Crystal & Symmetry & System & Theory & Remark & Surface energy σ [J/m^2] \\
\hline
monoclinic Cs$_{12}$BiHg$_{12}$Sb$_{11}$Se$_{36}$ & Cm, No. 8 & (11$\bar{1}$) surface & DFT-r2SCAN & - & 0.14 \\
monoclinic Mg$_{16}$Ga$_8$SbP$_7$N$_{32}$ & Cm, No. 8 & (010) surface & DFT-r2SCAN & - & 1.94 \\
spinel cadmium indium selenide & Fd$\bar{3}$m, No. 227 & (210) surface & r²SCAN+rVV10 & - & 0.58 \\
triclinic Co$_{13}$Ir$_2$ & P$\bar{1}$, No. 2 & (212) surface & DFT-r2SCAN & - & 2.28 \\
orthorhombic La$_4$Ga$_6$O$_{15}$ & Ima2, No. 46 & (110) surface & DFT-r2SCAN & perhaps lowered by a distortion & 1.35 \\
tetragonal LaPt$_2$Al$_2$ & P4/nmm, No. 129 & (103) surface & DFT-PBEsol & - & 1.36 \\
monoclinic ordered ZnSiSb$_{1.9375}$P$_{0.0625}$ & C2, No. 5 & (110) surface & DFT-r2SCAN & may be polar & 0.69 \\
monoclinic TcAl$_4$ & Cm, No. 8 & (11$\bar{1}$) surface & DFT-r2SCAN & - & 1.29 \\
kesterite Ag$_2$ZnSiSe$_4$ & - & (101) surface & DFT-r2SCAN & - & 0.33 \\
orthorhombic BaAg$_3$F$_6$ & Cmmm, No. 65 & (021) surface & DFT-r2SCAN & - & 0.22 \\
monoclinic Hf$_3$Zr$_2$Si$_4$ & P2$_1$/c, No. 14 & (110) surface & DFT-r2SCAN & - & 2.10 \\
tetragonal BeSiSb$_2$ & I$\bar{4}$2d, No. 122 & (110) surface & r²SCAN+rVV10 & - & 0.96 \\
monoclinic tantalum trisulfide & C2/m, No. 12 & (100) surface & DFT-r2SCAN & - & 0.04 \\
Ruddlesden-Popper Sr$_2$ZrO$_4$ & I4/mmm, No. 139 & (100) surface & r²SCAN+rVV10 & - & 1.13 \\
C49 titanium disilicide & - & (111) surface & DFT-r2SCAN & - & 1.68 \\
tetragonal CuCdAlTe$_3$ & I$\bar{4}$2d, No. 122 & (110) surface & r²SCAN+rVV10 & - & 0.46 \\
YMg10Ag2 & Fmmm & (133) surface & DFT-r2SCAN & - & 0.92 \\
rhombohedral ZnInAsTe & R3m, No. 160 & (01$\bar{1}$2) surface & DFT-r2SCAN & may be polar & 0.64 \\
orthorhombic PrNiGe$_3$ & Cmmm, No. 65 & (131) surface, NM calculation & DFT-r2SCAN & - & 1.05 \\
tetragonal CaZn$_2$Al$_2$ & I4/mmm, No. 139 & (213) surface & DFT-r2SCAN & - & 1.17 \\
Th2N2Te & I4/mmm & (001) surface & r²SCAN+rVV10 & may be polar & 1.75 \\
orthorhombic Hf$_3$GaC & Cmcm, No. 63 & (130) surface & DFT-r2SCAN & - & 2.03 \\
monoclinic La$_{16}$CoO$_{16}$Se$_3$S$_8$ & Cm, No. 8 & (20$\bar{1}$) surface & DFT-r2SCAN & may be polar & 0.72 \\
orthorhombic Sr$_3$Bi$_4$ & Cmcm, No. 63 & (010) surface & DFT-r2SCAN & - & 0.41 \\
hexagonal Nb$_5$N$_6$ & P6$_3$/mcm, No. 193 & (20$\bar{2}$3) surface & DFT-r2SCAN & - & 2.20 \\
tetragonal BaAgIn$_2$Sn & I4mm, No. 107 & (110) surface & DFT-r2SCAN & - & 0.63 \\
olivine Er$_2$ZnS$_4$ & - & (121) surface & r²SCAN+rVV10 & - & 0.87 \\
W3Cr & Fm-3m & (221) surface & DFT-r2SCAN & - & 3.58 \\
ScRh3 & Pm-3m & (211) surface & r²SCAN+rVV10 & - & 2.58 \\
orthorhombic TiTa$_2$C & Cmmm, No. 65 & (130) surface & r²SCAN+rVV10 & - & 2.71 \\
hexagonal ScCd$_3$ & P6$_3$/mmc, No. 194 & (0001) surface & DFT-r2SCAN & - & 0.86 \\
monoclinic Ge$_5$Te$_7$ & C2/m, No. 12 & (20$\bar{1}$) surface & r²SCAN+rVV10 & perhaps lowered by a distortion & 0.25 \\